Simulation summary

r2SCAN gives an O atom (bonded to 1 In, 1 Ga and 1 Zn; 3.76 Å from the defect) at interstitial H (charge -1; as H on metal; nearest metals In at 1.8 Å, In at 2.3 Å, Ga at 3.2 Å, Zn at 3.5 Å and Ga at 3.5 Å) in amorphous InGaZnO4 with a low mass density of 5.53 g cm⁻³ (remark: such values missed their lab check; a learned potential made the glass; usually not the lowest form at this charge) a NQCC C_Q for ¹⁷O of 5.54 MHz and a quadrupole asymmetry parameter η of 0.51.
r2SCAN+rVV10 gives α-cristobalite SiO2(101) with a single-silanol density of 4.9 nm⁻², after 4.9 nm⁻² of OH were swapped for F (simulation cell with a 1.63 nm² cross-section parallel to the surface) a ΔE_vac vs. the unmodified surface (referenced to the potential deep in the slab) of 1.08 eV.